With PBEsol, we obtain for Al2PSb (R3m, rhombohedral) a ΔE_f of -0.26 eV atom⁻¹.
With PBEsol, we obtain for ZrPtGe (F-43m) a ΔE_f of -1.03 eV atom⁻¹.
With MACE-MPA-0 (machine-learned potential), we obtain for TiZrGe (Cmcm) a ΔE_f of -0.67 eV atom⁻¹.
Calculations on InB7N8 (P-6m2) with PBE+D3(BJ) (remark: doubtful) yield a ΔE_f of 0.13 eV atom⁻¹.
Calculations on Sn3CO8 (C2) with SevenNet-0+D3(BJ) (machine-learned potential) yield a ΔE_f of -1.46 eV atom⁻¹.
With revPBE, we obtain for cadmium manganite (CdMn2O4) (Fddd, orthorhombic) (remark: doubtful: it includes the strain energy of another functional's geometry) a ΔE_f of -1.43 eV atom⁻¹.
With PBEsol, we obtain for TaAsSi (P3212) a ΔE_f of -0.32 eV atom⁻¹.
With PET-OMAD-S (machine-learned potential), we obtain for Cs2Ge2Cl3Br3 (P-4m2, tetragonal) a ΔE_f of -1.31 eV atom⁻¹.
With PBE, we obtain for a nanosheet of Bi4Sb2Se9 a ΔE_f of -0.34 eV atom⁻¹.
Calculations on Li8SrMgB4O12 (P2/m, monoclinic) with PBE yield a ΔE_f of -2.40 eV atom⁻¹.
Calculations on NiCuIn2 (C2/m) with PBEsol yield a ΔE_f of -0.14 eV atom⁻¹.
With LDA, we obtain for GeSb2Se4 (R3m, rhombohedral) (remark: doubtful: it includes the strain energy of another functional's geometry) a ΔE_f of -0.18 eV atom⁻¹.
Calculations on PtRu2Ni (P-6m2) with PBEsol yield a ΔE_f of 0.16 eV atom⁻¹.
Calculations on Ge7C (P3m1, trigonal) with PBEsol yield a ΔE_f of 0.35 eV atom⁻¹.
With MACE-MPA-0 (machine-learned potential), we obtain for TaNbW2Se8 (P-6m2, hexagonal) (remark: doubtful: it includes the strain energy of another functional's geometry) a ΔE_f of -0.68 eV atom⁻¹.
With BLYP, we obtain for Hf8C3N3 (C2/m, monoclinic) (ordering with C2/m symmetry, 33% of pairs unlike) (remark: doubtful: it includes the strain energy of another functional's geometry) a ΔE_f of -1.13 eV atom⁻¹.